According to r²SCAN, Ca3PdPt8 in R-3m, no. 166 has a resistivity times mean free path along worst axis of 32.3 ×10⁻¹⁶ Ω m². At the r²SCAN level, Ti2Au3 in P4/nmm, no. 129 shows a resistivity times mean free path along worst axis of 141 ×10⁻¹⁶ Ω m². According to r²SCAN, Hf3Co2 in Immm, no. 71 has a resistivity times mean free path along worst axis of 14.2 ×10⁻¹⁶ Ω m². According to r²SCAN, Y2Pd3PtGa4 in P-4m2, no. 115 has a resistivity times mean free path along worst axis of 26.4 ×10⁻¹⁶ Ω m². According to r²SCAN, NiRh3Ga4 in Fmmm, no. 69 has a resistivity times mean free path along worst axis of 22.5 ×10⁻¹⁶ Ω m². At the r²SCAN level, YbCoC2 in Amm2 shows a resistivity times mean free path along worst axis of 57.2 ×10⁻¹⁶ Ω m² and a spin polarisation of current of 60 %. At the r²SCAN level, Zr3Pd4P3 in Pnma, no. 62 shows a resistivity times mean free path along worst axis of 54.1 ×10⁻¹⁶ Ω m². At the r²SCAN level, Pt3Ge in I4/mcm shows a resistivity times mean free path along worst axis of 60.9 ×10⁻¹⁶ Ω m². At the r²SCAN level, Mg2Zn3Sn in P63/mmc shows a resistivity times mean free path along worst axis of 21.1 ×10⁻¹⁶ Ω m². At the r²SCAN level, orthorhombic Np shows a resistivity times mean free path along worst axis of 14.7 ×10⁻¹⁶ Ω m². At the r²SCAN level, MgNi2In4 in R-3m, no. 166 shows a resistivity times mean free path along worst axis of 22.3 ×10⁻¹⁶ Ω m². At the r²SCAN level, Bi2ZnRhO6 in R3, no. 146 shows a resistivity times mean free path along worst axis of 132 ×10⁻¹⁶ Ω m² and a spin polarisation of current of -98 %. According to r²SCAN, Hf2CoB2 in Cmmm, no. 65 has a resistivity times mean free path along worst axis of 23.9 ×10⁻¹⁶ Ω m² and a spin polarisation of current of 40 %. At the r²SCAN level, Y3Cu2Al7 in R-3m shows a resistivity times mean free path along worst axis of 23.6 ×10⁻¹⁶ Ω m². At the r²SCAN level, Cr3RhAs4 in P2/m, no. 10 shows a resistivity times mean free path along worst axis of 23.0 ×10⁻¹⁶ Ω m² and a spin polarisation of current of 4 %. At the r²SCAN level, LiYPt2Ge2 in P-3m1, no. 164 shows a resistivity times mean free path along worst axis of 15.4 ×10⁻¹⁶ Ω m². According to r²SCAN, Zr5InBi3 in P63/mcm has a resistivity times mean free path along worst axis of 37.7 ×10⁻¹⁶ Ω m². At the r²SCAN level, Ca2InN in Cmcm shows a resistivity times mean free path along worst axis of 488 ×10⁻¹⁶ Ω m². According to r²SCAN, Sc5TeSe4 in Immm has a resistivity times mean free path along worst axis of 14.6 ×10⁻¹⁶ Ω m². At the r²SCAN level, CuAuSb in P4/nmm, no. 129 shows a resistivity times mean free path along worst axis of 10.9 ×10⁻¹⁶ Ω m². According to r²SCAN, ZrGaAl6 in Cmmm, no. 65 has a resistivity times mean free path along worst axis of 16.3 ×10⁻¹⁶ Ω m². According to r²SCAN, Y2Au3Al4Sn in P-4m2, no. 115 has a resistivity times mean free path along worst axis of 33.3 ×10⁻¹⁶ Ω m². According to r²SCAN, CuAgZn in C2/m has a resistivity times mean free path along worst axis of 8.66 ×10⁻¹⁶ Ω m². According to r²SCAN, Sr2Ag5Ga3 in P-4m2, no. 115 has a resistivity times mean free path along worst axis of 37.0 ×10⁻¹⁶ Ω m². According to r²SCAN, Sr2MgIn3Al4 in P-4m2, no. 115 has a resistivity times mean free path along worst axis of 116 ×10⁻¹⁶ Ω m². At the r²SCAN level, Mg3In2 in R-3m shows a resistivity times mean free path along worst axis of 12.4 ×10⁻¹⁶ Ω m². At the r²SCAN level, LaCoPd2Ga4 in R-3m, no. 166 shows a resistivity times mean free path along worst axis of 34.8 ×10⁻¹⁶ Ω m². At the r²SCAN level, Mg3TaRh4 in R-3m, no. 166 shows a resistivity times mean free path along worst axis of 23.5 ×10⁻¹⁶ Ω m². At the r²SCAN level, LaYCo2 in Amm2 shows a resistivity times mean free path along worst axis of 103 ×10⁻¹⁶ Ω m². At the r²SCAN level, MgTi4InC2 in P-6m2 shows a resistivity times mean free path along worst axis of 66.2 ×10⁻¹⁶ Ω m². At the r²SCAN level, Ho2Rh3Ge5 in Ibam shows a resistivity times mean free path along worst axis of 34.0 ×10⁻¹⁶ Ω m². At the r²SCAN level, CoIr3 in P4/mmm shows a resistivity times mean free path along worst axis of 7.45 ×10⁻¹⁶ Ω m² and a spin polarisation of current of -9 %.